Simulation summary

cubic rubidium aluminate (Fd-3m)
functional: G0W0@r2SCAN
calculated Eg,dir − Eg (G0W0, no excitonic effects): 0.00 eV

hexagonal ordered GaSe0.5S0.5 (P6_3mc)
functional: G0W0@r2SCAN
calculated Eg,dir − Eg (G0W0, no excitonic effects): 0.05 eV